| compound | space group | functional | remark | result |
|---|---|---|---|---|
| SnPb$_{2}$S$_{3}$ | P$\bar{3}$m1, trigonal | PET-OMAD-S (machine-learned potential) | - | elastic constant C$_{44}$ 46.38 GPa; ν (Hill average) 0.293; speed of sound (longitudinal, polycrystalline) 3.527 km/s; polycrystalline shear wave velocity 1.908 km/s; Debye temperature from elastic constants 216.8 K |
| ZrCrCN | R3m, rhombohedral | PET-OMat-S (machine-learned potential) | not the ground state | elastic constant C$_{44}$ 136.5 GPa; ν (Hill average) 0.257; speed of sound (longitudinal, polycrystalline) 7.935 km/s; polycrystalline shear wave velocity 4.537 km/s; Debye temperature from elastic constants 679.5 K |
| SnNiLa$_{2}$ | R3m, rhombohedral | PET-OMat-S (machine-learned potential) | - | elastic constant C$_{44}$ 19.56 GPa; ν (Hill average) 0.173; speed of sound (longitudinal, polycrystalline) 2.664 km/s; polycrystalline shear wave velocity 1.675 km/s; Debye temperature from elastic constants 183.9 K |
| SrCd3C4N8 | R-3m | DFT (PBEsol) | - | elastic constant C$_{44}$ 9.89 GPa; highest zone-center phonon frequency of the computed cell 2056 1/cm; excess enthalpy over a mechanical mixture of R$\bar{3}$m CdCN$_{2}$ and R$\bar{3}$m SrCN$_{2}$ 12.98 meV/atom; ν (Hill average) 0.386; speed of sound (longitudinal, polycrystalline) 5.130 km/s; polycrystalline shear wave velocity 2.207 km/s |
| Cu$_{5}$AgPt$_{2}$ | P4/mmm, tetragonal | PET-OMat-S (machine-learned potential) | - | elastic constant C$_{44}$ 80.21 GPa; ν (Hill average) 0.357; speed of sound (longitudinal, polycrystalline) 4.228 km/s; polycrystalline shear wave velocity 1.993 km/s; Debye temperature from elastic constants 280.0 K |
| InPdTiLi | F$\bar{4}$3m, cubic | DFT (PBEsol) | - | elastic constant C$_{44}$ 89.10 GPa; ν (Hill average) 0.286; speed of sound (longitudinal, polycrystalline) 5.147 km/s; polycrystalline shear wave velocity 2.816 km/s; Debye temperature from elastic constants 374.7 K |
| ZnCo$_{3}$ | P4/mmm, tetragonal | hybrid DFT (HSE06) | - | elastic constant C$_{44}$ 102.0 GPa; highest spin magnetic moment among all atomic sites 2.071 μB |
| Zn$_{2}$LaSrSi$_{2}$ | P$\bar{3}$m1, trigonal | DFT (PBEsol) | - | elastic constant C$_{44}$ 43.57 GPa; isotropically averaged Drude plasma energy 2.524 eV; in-plane Drude plasma frequency 3.008 eV; Drude plasma frequency for light polarized along c 1.012 eV; ρ × λ (directional average) 27.46 10⁻¹⁶ Ω m²; (ρλ)_ab 19.86 10⁻¹⁶ Ω m² |
| Hf2Nb3N4 | P-3m1 | SevenNet-0 (machine-learned potential) | - | elastic constant C$_{44}$ 73.78 GPa; ν (Hill average) 0.385; speed of sound (longitudinal, polycrystalline) 5.555 km/s; polycrystalline shear wave velocity 2.401 km/s; Debye temperature from elastic constants 350.5 K |
| CdCsSbCl$_{6}$ | P312, trigonal | PET-OMat-S (machine-learned potential) | - | elastic constant C$_{44}$ 4.84 GPa; ν (Hill average) 0.339; speed of sound (longitudinal, polycrystalline) 2.587 km/s; polycrystalline shear wave velocity 1.277 km/s; Debye temperature from elastic constants 128.4 K |
| Sc$_{4}$SiGeS$_{2}$ | I$\bar{4}$m2, tetragonal | PET-OMat-S (machine-learned potential) | - | elastic constant C$_{44}$ 36.75 GPa; ν (Hill average) 0.229; speed of sound (longitudinal, polycrystalline) 6.365 km/s; polycrystalline shear wave velocity 3.773 km/s; Debye temperature from elastic constants 463.7 K |
| Al$_{6}$NP$_{5}$ | P3m1, trigonal | PET-MAD-S 1.6 (machine-learned potential) | - | elastic constant C$_{44}$ 45.93 GPa; ν (Hill average) 0.282; empirically estimated Vickers hardness 6.979 GPa; speed of sound (longitudinal, polycrystalline) 7.897 km/s; polycrystalline shear wave velocity 4.350 km/s; Debye temperature from elastic constants 543.4 K |